DFT results

Ga2F3 (space group C2/m), at 8 GPa by hybrid DFT (HSE06) -> longest F–X distance (X = first-shell neighbor) 2.356 Å, volume change -12.30 %